Within r2SCAN, a Si dangling bond backed by two C and one N near the nitrided SiO2/4H-SiC(11-20) interface (0.6 Å into the 4H-SiC from interface 1, total charge -1, reaction: Si-H + H in a bond of the channel → bare Si + H2) (remark: one path at one site in one model; the same calculation in HSE06 missed its lab check) is found to have an energy of the initial state relative to the neutral dangling bond alone, H2 in the gas and an electron at the conduction edge of 4H-SiC of 1.28 eV and an energy of the final state relative to the neutral dangling bond alone, H2 in the gas and an electron at the conduction edge of 4H-SiC of -0.04 eV.